Mo(CO)6 adsorbed on bare MgO(100), coverage 0.71 per nm², intact by RPBE-D3//r²SCAN+rVV10 (remark: not checked against measurements; a bond of the surface opens) → adsorption energy (negative if bound) -0.26 eV